At the HISS level, O vacancy near the amorphous HfO2/amorphous In2O3 interface (0.0 Å from interface 1 on the amorphous HfO2 side) (remark: one site in one model; shallow levels aren't counted; a lower structure may be missing) shows a thermodynamically stable charge state for all Fermi levels in the gap of amorphous In2O3 of 2 e.